{"formula": "strontium stannate (SrSnO3)", "sg": "Imma", "xc": "HSE06", "first-shell O bond distance (max.) [Å]": 2.056}
{"formula": "Fe4PdAl2", "sg": "R-3m", "case": "2 GPa", "xc": "r²SCAN", "DOS within ~0.2 eV of EF [states/eV per atom]": 0.510, "spin polarisation of the electronic states near the Fermi level [%]": -28.20, "maximum local spin moment [μB]": 2.532}
{"formula": "LuAlH6", "sg": "R-3m", "xc": "HSE06", "volume [Å^3/atom]": 8.1}
{"formula": "Mg2CdCl6", "sg": "C2/m", "xc": "rev-vdW-DF2", "E_f [eV per atom]": -1.78}
{"formula": "Hf2Nb3MoN6", "sg": "Amm2", "xc": "SevenNet-0 (machine-learned potential)", "volume [Å^3/atom]": 11.1}
{"formula": "KLiZnO2", "sg": "C2/m", "case": "ε = +3.6% along [001], all other strain components zero", "xc": "PBEsol+D3(BJ)", "calculated band gap Eg [eV]": 2.20}
{"formula": "Ba3NiO4", "sg": "R-3c", "case": "+1% [0001] uniaxial strain", "xc": "HSE06", "magnetic moment [μB/atom]": 0.25}
{"formula": "InGa6As7", "sg": "R3", "xc": "HSE06", "calculated band gap Eg [eV]": 1.10}